Simulation summary

zincblende CdTe in F-43m, no. 216, F on the Te site paired with a Cd monovacancy, charge -1, atom: Te with 3 Cd at 2.77 to 2.79 Å, 2.5 Å from the defect / HSE06 ΔSCF on r²SCAN geometries (remark: such values missed their lab check, which had only other elements) / core-level Te 3d binding-energy shift (relative to the perfect crystal) -0.77 eV